Compound & System & Theory & Remark & Ground-state IAO charge of O [e] \\
\hline
nitrided Si(110)/SiO2 stack & O atom (bonded to 2 Si at 1.63 to 1.64 Å with an angle of 144°; 3.4 Å from the defect's centre; 0.5 Å into the amorphous SiO2 from the interface) at a Si dangling bond (backed by three Si, a centre of the Pb family) (charge +1; 1.3 Å into the Si from the interface) in a stack & HSE06 & one small model of the interface & -0.88 \\
Al-doped HfO2/SiO2 gate stack on Si(001) & O atom (bonded to 1 Si at 1.59 Å and 1 Hf at 1.95 Å with an angle of 122°; 1.0 Å into the amorphous HfO2 from the SiO2/HfO2 interface nearest the channel's lower face) in a stack & HSE06 & one small model of the interface & -0.83 \\